DFT results

When HfCl4 adsorbed on a full inhibitor layer of isopropanol (bound by iPrOH + OH* → C3H7O* + H2O; 5.0 per nm²) on amorphous HfO<sub>2</sub> with 6.7×10¹⁴ OH/cm² (1.19 nm² cell) is calculated with transition-state theory on ωB97M-V//r²SCAN+rVV10 (remark: not checked against measurements; one patch of a glass that a learned potential made; with estimated vibrations), the log10 of the rate constant of molecular desorption in s⁻¹ (150 °C) is 11.6 and the log10 of the rate constant of molecular desorption in s⁻¹ (250 °C) is 12.5.